Calculated properties

* testibiopalladite (PdSbTe), DFT-r2SCAN optimised crystal structure: PBEsol + Boltzmann transport with a constant mean free path (remark: the same calculation in r2SCAN missed its lab check; the mean Hall coefficient's sign depends on the scattering that is assumed) initial slope dρ_H/dB of the ordinary Hall resistivity at 295 K (negative if electron-like) 0.509 ×10⁻¹⁰ m³/C
* monoclinic HfO2, hafnium-site rhodium, most stable configuration of each charge state: HSE (remark: the spin is unsure; the supercell may bias an open shell's anisotropy; not checked against measurements) lowest eigenvalue of the elastic dipole tensor in charge state +1, with the Fermi level at the VBM (positive for lattice expansion) -13.1 eV, second-largest principal value of the elastic dipole tensor Pij at q = +1 with the Fermi level at the valence band edge (positive sign for expansion) -2.7 eV, elastic dipole tensor, max. principal value (q = +1, EF at VBM, > 0 for expansion) 6.5 eV
* RhNiAs (P4/nmm), DFT-r2SCAN optimised crystal structure: r²SCAN ballistic-limit conductance per cross-sectional area, current crossing the (001) plane 0.217 ×10¹⁵ S/m², ballistic-limit conductance per cross-sectional area, current crossing the (100) plane 0.289 ×10¹⁵ S/m², ballistic-limit conductance per cross-sectional area, current crossing the (110) plane 0.261 ×10¹⁵ S/m², ballistic-limit conductance per cross-sectional area, current crossing the (101) plane 0.268 ×10¹⁵ S/m², ballistic-limit conductance per cross-sectional area, current crossing the (111) plane 0.257 ×10¹⁵ S/m²
* β-Si3N4(0001) with 6.0 NH2 and 6.0 NH per nm², C atom (in C4H14N3Ti; bonded to 3 H and N; one of 4 alike) of the adsorbed product of the step N-Ti(NMe2)3* + NH3 → N-Ti(NH2)(NMe2)2* + HNMe2 (earlier: Ti(NMe2)4 binds at N-H and loses NMe2 as HNMe2), coverage 0.67 per nm²: PBEsol ΔSCF on r²SCAN+rVV10 geometries (remark: its lab check passed, but had no case like this; the product may have lower forms) carbon 1s ionisation energy referred to the adsorbate-free surface's vacuum level after calibration against a single measured line 289.77 eV
* reaction Ru(Me-amd)2(CO)2(g) + SiH3CH3(g) → RuSi(s) + 2 CH3NCCH2(g) + 2 HCN(g) + 2 CO(g) + 4 H2(g) + CH4(g), Me-amd: N,N'-dimethylacetamidinate: optB88-vdW//rev-vdW-DF2 (remark: this method missed its lab check, putting depositions too far uphill) electronic energy of reaction 7.44 eV, ΔG at 200 °C with each gas at 1 bar 0.37 eV, ΔG at 300 °C with each gas at 1 bar -0.88 eV, ΔG at 400 °C with each gas at 1 bar -2.13 eV
* the gas-phase reaction SiH2F2 → SiF2 + H2: CCSD(T)//PBE0-D3(BJ) (remark: not checked against measurements) reaction enthalpy ΔrH at T = 298 K 144.3 kJ/mol
* B-O cleavage by aqueous HF2⁻ etchant in a BF2-OSi(OH)3 cluster model of BSG (borosilicate glass), 3 added explicit waters, c(etchant) = 1 mol/L, along the associative path: ωB97M-V/C-PCM//B3LYP-D4 (remark: this method missed its lab check; no saddle was found, so a constrained structure stands in for it) relative Gibbs energy of TS1 (B-F bond forming and H transfer, 25 °C, separated reactants taken as zero) 5.9 kJ/mol, Gibbs free energy of TS2 (B–O bond cleavage with 2 H transfers) relative to the separated reactants at 25 °C 46.3 kJ/mol
* polar o-HfO2 with 6.25% of the cations replaced by Ca and 3.12% of the O sites left vacant as compensation, unstressed, one Hf30Ca2O62 SQS, uniform polarization inversion, SA-type oxygen displacement across the cation planes, Pbcm structure on the path: DFT-LDA (remark: the same calculation in r2SCAN+rVV10 missed its lab check; real films switch at far lower fields) Ec (intrinsic, max. path slope, forward) 20.0 MV/cm, ideal coercive field from the steepest point of the switching energy profile, backward 20.0 MV/cm